First-principles data

## surface vacancy V_Al on Al-terminated Al3V(101) (D0_22 structure), most stable termination, unreconstructed
r2SCAN results
remark: not checked against measurements; a lower form of the defect may exist; uses lower magnetic states in which it wasn't relaxed; this ideal face wouldn't be stable in equilibrium
effective formation energy E_f,eff at T = 300 °C, referenced to the stoichiometric bulk: 0.32 eV

## Cu(111) (clean surface), N atom (bonded to N and 2 C, and to Cu of the surface) of intact adsorbed Me2NNH2, adsorbed at an areal density of 1.14/nm²
r²SCAN ΔSCF on r²SCAN+rVV10 geometries results
remark: not checked against measurements
initial-state part of the N 1s shift (relative to N bonded to N and 2 C in gaseous Me2NNH2, after adding the adsorbate-free surface's work function): 3.10 eV

## amorphous SiO2 film surface with an areal OH density of 4.1/nm², reaction O-H* + Ru(tmm)(CO)3 → O-Ru(CO)3(tmm·H)* (Ru(tmm)(CO)3 = tricarbonyl(trimethylenemethane)ruthenium) at a full inhibitor layer of tris(dimethylamino)(methyl)silane (bound by SiMe(NMe2)3 + H* → SiC5H15N2* + C2H7N; 1.4 per nm²), A = 1.45 nm², P = 10 Pa
transition-state theory on optB88-vdW//r²SCAN+rVV10 results
remark: not checked against measurements; from a constrained structure, not a true saddle; one patch of a glass that a learned potential made; the product can fall back, so it assumes a further step that takes 1 s; the slab has a lower form; with estimated vibrations
base-10 logarithm of the per-site net rate in s⁻¹ at 150 °C, assuming no competing reactions: -10.1
base-10 logarithm of the per-site net rate in s⁻¹ at 250 °C, assuming no competing reactions: -10.9
base-10 logarithm of the per-site net rate in s⁻¹ at 350 °C, assuming no competing reactions: -11.4

## IrF3 adsorbed on Si-terminated IrSi(011) (axes b < a < c)
RPBE//rev-vdW-DF2 results
remark: the same calculation in rev-vdW-DF2 missed its lab check; some starts fell apart, so it may be short-lived
surface binding energy of the adsorbate, Eb (negative if bound): -4.13 eV
formation energy, ΔE_form, using solid Ir, HF gas and H2 gas as references: 0.79 eV

## Ta(N(CH3)2)4 adsorbed on N-terminated ε-TaN(10-11)
RPBE//rev-vdW-DF2 results
remark: the same calculation in rev-vdW-DF2 missed its lab check
energy of formation from Ta(s), CH4(g), NH3(g) and H2(g): 8.11 eV

## fluorosilicate glass (SiOF) with 7% F (modelled as Si36F8O68), one NO molecule, at one cell's lowest site, centred 3.01 Å from the nearest atom of the undisturbed glass, closest contact N to F 2.92 Å
r²SCAN on r²SCAN+rVV10 geometries results
remark: not checked against measurements; the glass is a bond-switching model; the search can miss sites where the gas takes an electron or reacts
incorporation energy relative to the isolated gas species (negative if bound): -0.05 eV

## initially bare Ru(0001), after adsorbing 15.9 N per nm², removal of one surface atom as Ru(g), 0.76 nm² cell
RPBE//r²SCAN+rVV10 results
remark: not checked against measurements; a rebuilt layer, which a real surface needn't reach; an upper bound
minimum removal energy over the sites sampled, any ligands coming from the surface: 6.81 eV

## the gas-phase dissociative electron attachment e⁻ + Si(iBu)Cl2 → SiCl2⁻ + iBu
r²SCAN-D4//ωB97X-D3(BJ) results
remark: not checked against measurements
thermochemical threshold at 0 K: 0.68 eV

## bare Mo(110) slab, reaction [C6H12BO2]* + MoCl5 → Cl* + [C6H12BO2]MoCl4* at a full inhibitor layer of pinacolborane (bound by HBpin → BC6H12O2* + ½ H2; 2.6 per nm²), supercell area of 1.54 nm²
optB88-vdW//r²SCAN+rVV10 results
remark: not checked against measurements; from a constrained structure, not a true saddle
apparent activation energy relative to the separated reactants: 1.72 eV

## the gas-phase dissociation WFCl⁺ → WF + Cl⁺
ωB97M-V//ωB97X-D3(BJ) results
remark: not checked against measurements; includes a large, rough spin-orbit shift
ΔE_diss(0 K): 9.57 eV

## amorphous Si3N4 with 4.3 NH2 and 4.3 NH per nm², reaction N-H* + MoO2Cl2 → N-MoO2Cl* + HCl at a full inhibitor layer of trichloro(propyl)silane (bound by Si(nPr)Cl3 + H* → SiC3H7Cl2* + HCl; 2.6 per nm²), less one molecule per cell,, 1.16 nm² cell, gas at 10 Pa
transition-state theory on HSE06-D3(BJ)//r²SCAN+rVV10 results
remark: not checked against measurements; from a constrained structure, not a true saddle; its edge-sharing tetrahedra may be unusually reactive; one patch of a glass that a learned potential made; the slab has a lower form; with estimated vibrations
Arrhenius Ea of the reaction from the adsorbed state at 400 °C: 0.83 eV
log10 of the forward rate constant from the adsorbed state (s⁻¹) at 400 °C: 6.2
log10 γ (γ = reaction probability per collision) at 400 °C: -6.0

## Gd-doped rutile TiO2 with 2 Gd replacing Ti and 1 O vacancy per 8 formula units, configuration: lowest energy found, geometry: stress-free, space group: C2, axes: ideal rutile with a ≤ b, single domain, 0 K, fixed strain
r²SCAN+rVV10 with PBEsol's Born charges and ε∞ results
remark: this method missed its lab check; undoped rutile TiO2 comes out much too soft
c-axis relative permittivity between −1 and +1 MV/cm: 52.7
induced polarization ΔPc (E ∥ c, 1 MV/cm): 4.57 μC/cm2
Wst (1 MV/cm, E ∥ c): 2.29 J/cm³

## gas-phase reaction GeMe3(OMe) → GeHMe3 + HCHO
transition-state theory on ωB97M(2)//PBE0-D3(BJ) results
remark: not checked against measurements
lg(k∞/s⁻¹) at T = 200 °C: -17.5
lg(k∞/s⁻¹) at T = 300 °C: -12.2
lg(k∞/s⁻¹) at T = 400 °C: -8.4

## amorphous Ga-Zn oxide (Ga:Zn = 1:5), Zn atom (bonded to 4 O; 2.68 Å from the defect) at an O vacancy (charge +2; the missing O was bonded to 4 Zn; nearest metals Zn at 2.4 Å, Zn at 2.5 Å, Zn at 2.5 Å, Zn at 2.7 Å and Zn at 3.6 Å)
LAK on r²SCAN geometries results
remark: such values missed their lab check; a learned potential made the glass
C_Q(⁶⁷Zn): 37.3 MHz

## Σ19 (532)[-111] symmetric tilt grain boundary in diamond-cubic Si
PBEsol results
remark: not checked against measurements
γGB: 0.748 J/m^2

## indium gallium zinc oxide (ZnInGaO4) [R3m, No. 160], B incorporated on the Ga sublattice, 1 × 10²⁰ neutral defects per cm³, ordered configuration, averaged over crystal directions
r²SCAN + T-matrix and Boltzmann transport results
remark: this method missed its lab check; the real, disordered material conducts heat much less well
LTC at room temperature with the defect modelled solely by its mass difference ΔM: 24.0 W/mK
κL (300 K, defect IFC perturbation only): 20.7 W/mK

## TlBi2 [P6/mmm], r2SCAN structure
PBEsol results
remark: without dispersion, so weakly bound layers or chains may lie too far apart; the lattice has imaginary phonons at 295 K in one or more functionals
average Fermi velocity: 12.3 ×10⁵ m/s

## tetragonal (P42/nmc) ZrO2 with Zn on 6.25% of the cation sites and compensating vacancies on 3.12% of the O sites, stress-free, one quasi-random Zr30Zn2O62 cell
HSE06 results
remark: the same calculation in r2SCAN+rVV10 missed its lab check
⟨ε^S⟩, static relative permittivity: 41.1
lowest principal static dielectric constant at constant strain: 20.1
intermediate principal static dielectric constant (strain-clamped): 45.9
greatest principal value of the static relative permittivity tensor at zero strain change: 57.2

## single In adatom on suspended monolayer 1H (trigonal prismatic) MoS2 with one Mo site occupied by Nb, relaxed adsorbed position, 81 atoms per periodic cell of the sheet
r²SCAN+rVV10 results
E_HOMO − E_vac (atom side): -5.70 eV
bottom empty electronic level, measured from the vacuum level on the side where the atom sits: -3.96 eV

## α-gallium nitride, interstitial N paired with B incorporated on the Ga sublattice, charge 0, spin 1/2, about Cs symmetry, nucleus: Ga with 4 N at 1.92 to 1.94 Å, 2.97 Å from the atom with the most spin
HSE06 results
remark: the isotropic part lacks core polarization
⁶⁹Ga principal hyperfine coupling constant (smallest in magnitude): -34.3 MHz
intermediate-magnitude principal value of the ⁶⁹Ga hyperfine tensor: -35.7 MHz
⁶⁹Ga A-tensor eigenvalue of largest magnitude: -37.3 MHz

## amorphous In-Ga-O with In:Ga = 3:1, O atom (bonded to 3 In and 1 Ga at 1.85 to 2.32 Å), sample 4, generated by quenching, no defect introduced
r²SCAN with semicore states results
remark: such values missed their lab check; a learned potential made the glass
oxygen-17 quadrupolar coupling C_Q: -2.52 MHz

## V_O in the a-SiO2/Ru(0001) stack (two Ru(0001) electrodes, O excess of 1.1 nm⁻²), within the amorphous SiO2 layer, d = 8.0 Å from the electrode's outermost plane, interface 2, 2 Si neighbours, 10.5×10¹³ cm^-2
LAK results
remark: one site in one model; not checked against measurements
formation energy with EF at the electrode Fermi level, relative to O2 molecules: 5.55 eV
O scavenging energy, site to electrode interstitial (negative if favorable): 6.42 eV
energy change on moving this site's O atom to the closer interface (negative if energetically favorable): 2.68 eV

## bimolecular gas-phase exchange SiHCl3 + AlI3 → SiHCl2I + AlClI2
ωB97X-D3(BJ) results
entropy of activation at 298 K and 1 bar (singlet pathway, from separated reactants): -174.1 J/(mol K)
ZPE correction to the singlet barrier height measured from the isolated reactants: 1.8 kJ/mol

## AlMe3 adsorbed on bare tetragonal W2N(001), of the β-Mo2N type, coverage 0.68 per nm², intact
r²SCAN+rVV10 results
remark: the surface is metastable, as it has a lower form
deformation energy of the surface: 0.55 eV
deformation energy of the adsorbate: 4.07 eV
E_int between the deformed adsorbate and surface: -7.72 eV
non-local dispersion part of the adsorption energy: -0.65 eV

## amorphous phase of In-Ga-Zn-O with 2:1:1 cation stoichiometry, Ga atom (bonded to 5 O; 2.79 Å from the defect) at interstitial H (charge +1; as a hydroxyl; nearest metals In at 2.6 Å, Ga at 2.6 Å, In at 2.7 Å, Ga at 2.8 Å and In at 2.8 Å)
r2SCAN results
remark: such values missed their lab check; a learned potential made the glass
⁷¹Ga quadrupole coupling C_Q (eQV_zz/h): 12.1 MHz
ηQ: 0.42

## amorphous HfO2 with 6.7 OH per nm², after replacing 0.8 OH per nm² by Br, 1.20 nm² cell
r²SCAN+rVV10 results
remark: one patch of a glass that a learned potential made
HOMO level of the slab's upper half relative to vacuum: -6.97 eV
LUMO level of the upper half of the slab relative to vacuum: -1.96 eV

## bare Pt(111), one impact of a neutral 6.8 eV Xe atom, incident at 45° from the normal, on a line that passes 1.69 Å from Pt at the top and 0.41 Å from Pt at the top, slab at 0 K, depths below the host's highest atom, negative above it
r²SCAN molecular dynamics results
remark: one trajectory, not a mean
Ek(slab) after 1.3 fs: 0.00 eV
Ek(slab) after 24 fs: 0.00 eV
Ek(slab) after 44.4 fs: 0.00 eV
Ek(slab) after 64.8 fs: 0.00 eV
Ek(slab) after 85.6 fs: 0.02 eV
Ek(slab) after 104 fs: 0.36 eV

## yttrium aluminum garnet (YAG), Ga incorporated on the Y sublattice, chemical potentials referenced to the elemental phases
rev-vdW-DF2 with HSE06 band edges results
remark: not checked against measurements
defect formation energy E^f for a mid-gap Fermi level: 6.29 eV
favoured charge state with the Fermi energy at the middle of the band gap: 0.00 e

## the transition state of the gas-phase ligand exchange Rh(C2H4)2Cp + AlCl3 → Rh(C2H4)2Cl + AlCpCl2, singlet path, step 1 of 2
ωB97X-D3(BJ) results
d(Rh–C) for the bond broken by the reaction: 2.20 angstrom
Rh-C Mayer bond order (bond broken by the reaction): 1.19
d(Al–Cl) for the bond broken by the reaction: 2.17 angstrom
Al-Cl Mayer bond order (bond broken by the reaction): 0.85
Rh–Cl separation for the bond created by the reaction: 2.61 angstrom
rhodium-chlorine bond order from Mayer analysis for the bond that the reaction forms: 0.36

## isolated neutral Al–Cs atom pair, most stable electronic state found within the spin-unrestricted approach
scalar-relativistic r²SCAN results
expectation value of the S² operator with the atoms 2 Å apart: 2.05
expectation value of the S² operator with the atoms 2.2 Å apart: 2.05
expectation value of the S² operator with the atoms 2.4 Å apart: 2.04
expectation value of the S² operator with the atoms 2.6 Å apart: 2.03
expectation value of the S² operator with the atoms 2.8 Å apart: 2.02

## amorphous phase of In-Ga-Zn-O with 4:2:3 cation stoichiometry, Ga atom (bonded to 4 O; 2.67 Å from the defect) at interstitial H (charge -1; as H on metal; nearest metals In at 1.8 Å, Ga at 2.3 Å, Ga at 2.7 Å, Zn at 2.8 Å and Zn at 3.0 Å)
LAK on r²SCAN geometries results
remark: such values missed their lab check; a learned potential made the glass; usually not the lowest form at this charge
⁷¹Ga quadrupole coupling C_Q (eQV_zz/h): -11.5 MHz

## dissociation of adsorbed SiH3Br into adsorbed SiH2Br and H on W(110)
rev-vdW-DF2 results
remark: not checked against measurements
reaction energy with each species adsorbed separately: -0.40 eV